Computed values

Within DFT-HSE06, the (101) surface of TiVZn4 [P4/mmm] (10.6 Å film) is found to have a work function of 4.31 eV.